tetragonal RbLaMo2O8 (rubidium lanthanum molybdenum oxide) (P4/nnc, no. 126); r²SCAN; rms displacement along one axis at 0 K (Rb): 0.054 Å; rms displacement along one axis at 0 K (La): 0.034 Å; rms displacement along one axis at 0 K (Mo): 0.037 Å; rms displacement along one axis at 0 K (O): 0.065 Å
cubic SrCa3F8 (strontium calcium fluoride) (Pm-3m, no. 221); r²SCAN; rms displacement along one axis at 0 K (Sr): 0.038 Å; rms displacement along one axis at 0 K (Ca): 0.047 Å; rms displacement along one axis at 0 K (F): 0.062 Å
Na5AuO4 (C2/m); r²SCAN; rms displacement along one axis at 0 K (Na): 0.063 Å; rms displacement along one axis at 0 K (Au): 0.031 Å; rms displacement along one axis at 0 K (O): 0.059 Å
tetragonal BaCr2As2 (barium chromium arsenide) (I4/mmm, no. 139); r²SCAN; rms displacement along one axis at 0 K (Ba): 0.041 Å; rms displacement along one axis at 0 K (Cr): 0.047 Å; rms displacement along one axis at 0 K (As): 0.044 Å